Calculated properties

Calculations on W(Hf)–Sr(Hf) in monoclinic HfO₂ (P2₁/c, no. 14) (ground-state configuration in each charge state) with DD-r2SCAN (remark: not checked against measurements) yield a relaxation volume (charge 0) of 7.3 Å³, a slope of the formation energy with tensile biaxial strain in the (001) plane (charge 0) of -171 meV/% and a slope of the formation energy with tensile strain under uniaxial stress along [100] (charge 0) of -65 meV/%. With r2SCAN meta-GGA, we obtain for Hᵢ–Zr(Al) in alpha-Al₂O₃ (ground-state configuration in each charge state) (remark: not checked against measurements) a relaxation volume (charge 0) of 13.4 Å³, a slope of the formation energy with tensile biaxial strain in the (001) plane (charge 0) of -442 meV/% and a slope of the formation energy with tensile strain under uniaxial stress along [100] (charge 0) of -156 meV/%. Calculations on B on Si's site next to interstitial Na in alpha-quartz SiO2 (P3221) (in its lowest form at each charge) with r2SCAN meta-GGA (remark: not checked against measurements) yield a relaxation volume (charge +1, Fermi level at the valence band top) of 8.2 Å³ and a relaxation volume (charge +1, Fermi level at the conduction band bottom) of 23.1 Å³. Calculations on As on Si's site next to Pt on Si's site in diamond cubic Si (Fd-3m) (in its lowest form at each charge) with HSE06 hybrid DFT (remark: the spin is unsure) yield a relaxation volume (charge -1, Fermi level at the valence band top) of 0.4 Å³, a relaxation volume (charge -1, Fermi level at the conduction band bottom) of 3.2 Å³, a slope of the formation energy with tensile biaxial strain in the (001) plane (charge -1, Fermi level at the valence band top, minimum over orientations) of -111 meV/%, a slope of the formation energy with tensile biaxial strain in the (001) plane (charge -1, Fermi level at the valence band top, maximum over orientations) of 51 meV/%, a slope of the formation energy with tensile strain under uniaxial stress along [110] (charge -1, Fermi level at the valence band top, minimum over orientations) of -66 meV/% and a slope of the formation energy with tensile strain under uniaxial stress along [110] (charge -1, Fermi level at the valence band top, maximum over orientations) of 77 meV/%. With r2SCAN meta-GGA, we obtain for Mg(Al)–Mg(Al) in w-AlN (ground-state configuration in each charge state) (remark: not checked against measurements) a relaxation volume (charge +1, Fermi level at the valence band top) of 10.1 Å³, a relaxation volume (charge +1, Fermi level at the conduction band bottom) of 16.9 Å³, a slope of the formation energy with tensile biaxial strain in the (001) plane (charge +1, Fermi level at the valence band top) of -226 meV/%, a slope of the formation energy with tensile strain under uniaxial stress along [100] (charge +1, Fermi level at the valence band top, minimum over orientations) of -87 meV/% and a slope of the formation energy with tensile strain under uniaxial stress along [100] (charge +1, Fermi level at the valence band top, maximum over orientations) of -67 meV/%. With r2SCAN meta-GGA, we obtain for Ruᵢ in zircon (O₄SiZr) (lowest-energy structure on the migration pathway) (remark: a rival form or path lies close; not checked against measurements) a relaxation volume (charge +1, Fermi level at the valence band top) of 9.6 Å³ and a relaxation volume (charge +1, Fermi level at the conduction band bottom) of 14.1 Å³.